Task: estimate the TASK result for C on O's site near the interface of amorphous Al2O3 on β-Ga2O3(-201) (3.4 Å into the β-Ga2O3 from interface 1) (remark: one site in one model; shallow levels aren't counted; includes a wider rearrangement of the stack; a more oxidized form may be more stable; its depth differs with its charge).
Answer: stable charge state at E_F = VBM of β-Ga2O3 4 e and preferred charge state for Fermi level at CBM (β-Ga2O3) -2 e

Q: What does HSE06 give for a near-interface O vacancy in a-SiO2/β-Ga2O3(010) (5.8 Å into the amorphous SiO2 from interface 1, at a site bonded to 2 Si) (remark: one site in one model; shallow levels aren't counted; includes a wider rearrangement of the stack)?
A: The stable charge state at E_F = VBM of β-Ga2O3 is 2 e and the preferred charge state for Fermi level at CBM (β-Ga2O3) is 0.00 e.